DFT results

AgScS$_2$ (space group P$\bar{4}$m2) by r2SCAN meta-GGA (remark: doubtful) -> average electron effective mass 2.55 mₑ